[r²SCAN] Hf-Pd-In compound HfPd14In in No. 123: unsigned quadrupole coupling constant (QCC) of In = 18.7 MHz, frequency of the uppermost In NQR line = 3.12 MHz